Computed values

[DFT-HSE06] ordered Ga0.5Al0.5Sb (space group R3m), V_Sb[0] (next to 4 Al), relative to the pure elements, supercell of 32 atoms (remark: doubtful: it includes the strain energy of another functional's geometry): formation energy = 3.86 eV
[DFT-PBEsol] YPtPdIn, (110) film, about 12 Å thick: work function = 3.70 eV
[DFT-r2SCAN] Ga3Al2As3Sb2 (space group Cm), (0 1 0) surface plane, 4.1 Å thick film: surface energy = 0.54 J/m2
[r2SCAN+rVV10] CuPN2 (space group I-42d), Te_Cu, 1 out of 8 (remark: doubtful: it includes the strain energy of another functional's geometry): substitution energy = 6.33 eV